With r2SCAN, we obtain for La3Ni4Ge4 in Immm a magnetic moment of 0.00 μB per atom. With r2SCAN+rVV10, we obtain for Br2O3 in P1 a magnetic moment of 0.00 μB per atom. Calculations on ZrNbI5 in P1 with r2SCAN+D4 yield a magnetic moment of 0.00 μB per atom. Calculations on Pb2SnS4 in Pbam with r2SCAN yield a magnetic moment of 0.00 μB per atom. With r2SCAN+rVV10, we obtain for InSb2Se4Br in C2/m a magnetic moment of 0.00 μB per atom. With r2SCAN, we obtain for RaMn2ReO6 in P1 a magnetic moment of 0.00 μB per atom. With r2SCAN+U, we obtain for NiFeO(PO4) in Pnma a magnetic moment of 0.00 μB per atom. With r2SCAN, we obtain for Nb4Pd5Sn5 in I-4 a magnetic moment of 0.00 μB per atom. With r2SCAN, we obtain for Ba2CrOsO6 in R3m a magnetic moment of 0.00 μB per atom. Calculations on Tl3VO4 in I-42m with r2SCAN+rVV10 yield a magnetic moment of 0.00 μB per atom. With r2SCAN+U+rVV10, we obtain for inverse trirutile Cr2WO6 in P42/mnm a magnetic moment of 0.00 μB per atom. Calculations on Sr2Y2Fe4O11 in Pm with r2SCAN yield a magnetic moment of 0.00 μB per atom. With r2SCAN, we obtain for zincblende CdS in F-43m a magnetic moment of 0.00 μB per atom. With PBEsol, we obtain for TiV2H6 in I4/mmm a magnetic moment of 0.00 μB per atom. Calculations on Sr5Al9 in R-3m with r2SCAN yield a magnetic moment of 0.00 μB per atom. With PBE, we obtain for NiMnCl4 in P2/m a magnetic moment of 0.50 μB per atom. Calculations on Cu3Ir4O12 in Im-3 with r2SCAN (remark: the magnetic order is undecided) yield a magnetic moment of 0.27 μB per atom. Calculations on TlAgZr2Se5 in P2_1/m with r2SCAN+rVV10 yield a magnetic moment of 0.00 μB per atom. With r2SCAN, we obtain for LiBiCu2F8 in I422 a magnetic moment of 0.00 μB per atom. With PBE, we obtain for KGdTe4 in P4/nbm a magnetic moment of 0.00 μB per atom. With r2SCAN+rVV10, we obtain for (H3O)2Ca(SO4)2 in C2 a magnetic moment of 0.00 μB per atom. Calculations on LaF3 in I4/mmm with r2SCAN yield a magnetic moment of 0.00 μB per atom. Calculations on EuPdSn in Pnma with r2SCAN yield a magnetic moment of 0.00 μB per atom. With r2SCAN+rVV10, we obtain for Ra2BaPtPo2 in P-3m1 a magnetic moment of 0.00 μB per atom. With HSE06, we obtain for HfO2 in P4/nbm a magnetic moment of 0.00 μB per atom. With r2SCAN, we obtain for Y2AgGa3 in P3m1 a magnetic moment of 0.00 μB per atom. With r2SCAN+rVV10, we obtain for RbSrCl3 in P4/mmm a magnetic moment of 0.00 μB per atom. Calculations on U2Ni3B in P63/mmc with r2SCAN yield a magnetic moment of 0.48 μB per atom. Calculations on Cu2B2SeS3 in P2221 with r2SCAN yield a magnetic moment of 0.00 μB per atom. Calculations on LiAg2F4 in C2/c with r2SCAN (remark: the magnetic order is undecided) yield a magnetic moment of 0.00 μB per atom. With PBE, we obtain for TiMnGa in P6_3/mmc a magnetic moment of 0.64 μB per atom. Calculations on TlAgCdSe2 in P-3m1 with r2SCAN+rVV10 yield a magnetic moment of 0.00 μB per atom.